r2SCAN predicts that MgGaAl in F-43m has an occupation n_4s per Ga atom of 1.2, an E$_{F}$-referenced center of mass of the occupied Ga 4s partial DOS of -7.38 eV, an occupation n_4p per Ga atom of 3.1, an E$_{F}$-referenced center of mass of the occupied Ga 4p partial DOS of -3.16 eV, an occupation n_3p per Al atom of 2.2 and an E$_{F}$-referenced center of mass of the occupied Al 3p partial DOS of -3.69 eV. r2SCAN gives Al$_{4}$InAg$_{3}$Sr$_{2}$ in P$\bar{4}$m2, tetragonal an occupation n_3p per Al atom of 2.5 and an E$_{F}$-referenced center of mass of the occupied Al 3p partial DOS of -2.40 eV. r2SCAN predicts that ZnRuCrNb in F$\bar{4}$3m, cubic has an occupation n_4d per Nb atom of 4.4, an E$_{F}$-referenced center of mass of the occupied Nb 4d partial DOS of -2.93 eV, an occupation n_3d per Cr atom of 5.0, an E$_{F}$-referenced center of mass of the occupied Cr 3d partial DOS of -2.59 eV, an occupation n_4d per Ru atom of 7.5 and an E$_{F}$-referenced center of mass of the occupied Ru 4d partial DOS of -2.82 eV. r2SCAN gives defect chalcopyrite Ga$_{2}$ZnS$_{4}$ an occupation n_3d per Zn atom of 10, a Zn 3d-band center vs. VBM (occupied states) of -5.98 eV, an occupation n_4s per Ga atom of 1.0, a Ga 4s-band center vs. VBM (occupied states) of -7.42 eV, an occupation n_4p per Ga atom of 1.7 and an occupation n_3p per S atom of 4.7. r²SCAN+rVV10 predicts that Cs2Pb2ICl5 in Amm2 has an occupation n_5p per Cs atom of 6.0, a Cs 5p-band center vs. VBM (occupied states) of -7.84 eV, an occupation n_6s per Pb atom of 1.9, a Pb 6s-band center vs. VBM (occupied states) of -6.87 eV, an occupation n_6p per Pb atom of 1.3 and an occupation n_5p per I atom of 5.5. r2SCAN predicts that ordered RhZn$_{2}$Ge$_{0.5}$Si$_{0.5}$ in P$\bar{6}$m2, hexagonal has an occupation n_4p per Ge atom of 3.3, an E$_{F}$-referenced center of mass of the occupied Ge 4p partial DOS of -3.98 eV, an occupation n_3p per Si atom of 3.3 and an E$_{F}$-referenced center of mass of the occupied Si 3p partial DOS of -3.96 eV. r²SCAN+U predicts that CrNb$_{3}$P$_{6}$O$_{24}$ in R3, rhombohedral has an occupation n_3d per Cr atom of 4.0, a Cr 3d-band center vs. VBM (occupied states) of -1.97 eV, an occupation n_4d per Nb atom of 2.5, a Nb 4d-band center vs. VBM (occupied states) of -5.41 eV, an occupation n_3p per P atom of 1.0 and a P 3p-band center vs. VBM (occupied states) of -5.92 eV. r2SCAN gives NbInF$_{6}$ in Fm$\bar{3}$m, cubic an occupation n_2p per F atom of 5.5 and a F 2p-band center vs. VBM (occupied states) of -4.15 eV.